DFT results

formula	symmetry	case	functional	remark	energy per atom referenced to the Pmm2-ordered phase with 57% unlike pairs [meV/atom]
ordered Mg$_{0.75}$Zn$_{0.25}$Se$_{0.25}$S$_{0.5}$Te$_{0.25}$	Pmm2	29% unlike-species pairs, Pmm2 ordering	Hartree-Fock	doubtful: it includes the strain energy of another functional's geometry	-3.668
Re1 S8 Ti1 V2	Pmm2	0% unlike-species pairs, Pmm2 ordering	PET-OMat-S (machine-learned potential)	doubtful: it includes the strain energy of another functional's geometry	-10.72